Within DFT-r2SCAN, Fe<sub>6</sub>Ni<sub>2</sub>Al (space group R-3) is found to have an E<sub>f</sub> of -0.10 eV/atom.
Within r2SCAN+rVV10, PmP<sub>2</sub>O<sub>6</sub>Br (space group P2<sub>1</sub>) is found to have an E<sub>f</sub> of -2.62 eV/atom.